First-principles data

- Au₃C₆LiNa₂ (R32, no. 155): HSE (remark: doubtful: it includes the strain energy of another functional's geometry) energy of mixing from LiAuC2 and NaAuC2 in the P-6m2 structure 3.749 meV/atom